Simulation summary

compound, space group, system, theory, ionization energy [eV]
niobium oxide dibromide, P-1, "2D form, 2L", TM, 5.73
barium niobium rhodium oxide (BaNbRhO6), P312, "(11-20)-oriented surface, thickness t = 7.9 Å", HSE06, 6.80
SrCaTi2O6, I-42m, "(100) surface, 5.4 Å film", LDA+U, 5.69
Al2Ga2AsSb3, Cm, "(010)-oriented surface, thickness t = 8.5 Å", HSE06, 5.20